GLLB-SC gives CuInBr4 (No. 12) (at 2 GPa) (remark: doubtful) an orientationally averaged effective hole mass (harmonic average) of 1.395 m_e.

DFT (LDA) gives rutile ZnF2 (P42/mnm) (remark: doubtful) an orientationally averaged effective hole mass (harmonic average) of 1.626 m_e.

DFT-PBEsol predicts that FePI (No. 31) has an orientationally averaged effective hole mass (harmonic average) of 0.545 m_e, a modulus of rigidity (Hill average) of 71.21 GPa, a Young's modulus E in the Hill approximation of 174.1 GPa, a Poisson's ratio (Voigt–Reuss–Hill average) of 0.222 and a longitudinal sound speed in the polycrystalline material of 5.409 km s⁻¹.

DFT-PBEsol gives Lu2InGaO6 (No. 164) (lattice fixed to that of Sc2InGaO6) an orientationally averaged effective hole mass (harmonic average) of 0.688 m_e.

WC gives hexagonal gallium phosphide an orientationally averaged effective hole mass (harmonic average) of 0.250 m_e. Experiment gives GaP (sphalerite, F-43m) a hole mass of 0.67 m_e.

r²SCAN+D4 predicts that silver nitrite (AgNO2) (No. 44) (uniaxial [100] strain of -1.2%) has an orientationally averaged effective hole mass (harmonic average) of 1.592 m_e, an E_strain of 0.300 meV/atom and a uniaxial normal stress (compression negative) of -0.298 GPa.

DFT-PBEsol predicts that Si2GeN4 (No. 11) (uniaxial [010] strain of -1%) has an orientationally averaged effective hole mass (harmonic average) of 1.174 m_e, an E_strain of 1.579 meV/atom and a uniaxial normal stress (compression negative) of -4.570 GPa.

r²SCAN+D3(BJ) predicts that SrBaF4 (P4/mmm) (remark: doubtful) has an orientationally averaged effective hole mass (harmonic average) of 3.244 m_e.

DFT-r2SCAN predicts that GeSc2Se2Te2 (I-4m2) (-1% biaxial strain in the (001) plane) has an orientationally averaged effective hole mass (harmonic average) of 0.199 m_e, an E_strain of 2.616 meV/atom and an average in-plane normal stress (+ tensile, − compressive) of -1.565 GPa.

DFT-PBE predicts that 15R-zinc sulfide (uniaxial ε_[11-20] = -3.6%, ε_⊥ = 0) has an orientationally averaged effective hole mass (harmonic average) of 0.438 m_e, an E_strain of 9.488 meV/atom and a uniaxial normal stress (compression negative) of -4.230 GPa. In the lab, unstrained ZnS (phase not stated) shows a hole mass of 0.58 m_e (300 K, zincblende and wurtzite not distinguished).

DFT-PBEsol gives Ca2SnTiO6 (No. 123) (remark: doubtful) an orientationally averaged effective hole mass (harmonic average) of 1.142 m_e.

PBE+D3(BJ) gives AsPN2Cl4 (No. 8) (remark: doubtful) an orientationally averaged effective hole mass (harmonic average) of 3.456 m_e.

PBEsol+D3 predicts that BaB2S4 (No. 9) ((100) plane strained biaxially by +1.2%) has an orientationally averaged effective hole mass (harmonic average) of 1.322 m_e, an E_strain of 1.643 meV/atom and an average in-plane normal stress (+ tensile, − compressive) of 1.039 GPa.

DFT (LDA) gives Ag2ZnHgAs2S6 (No. 1) (lattice fixed to that of Ag2CdHgAs2S6) an orientationally averaged effective hole mass (harmonic average) of 0.607 m_e.

DFT (LDA) predicts that GaB7N8 (No. 44) (at 0.5 GPa) has an orientationally averaged effective hole mass (harmonic average) of 0.802 m_e.

PW91 predicts that Ba2AgInO4 (P4/mmm) (remark: doubtful) has an orientationally averaged effective hole mass (harmonic average) of 0.643 m_e.